When Ge3O4Sn [P1, #1] is calculated with MACE-MPA-0 (machine-learned potential) (remark: doubtful: it includes the strain energy of another functional's geometry), the GeO–SnO mixing energy (Pca21 endmembers as reference) is -7.319 meV per atom.
We ran HSE06 on SnGeO2 [Pc] (remark: doubtful: it includes the strain energy of another functional's geometry) and found that its GeO–SnO mixing energy (Pca21 endmembers as reference) is -10.95 meV per atom.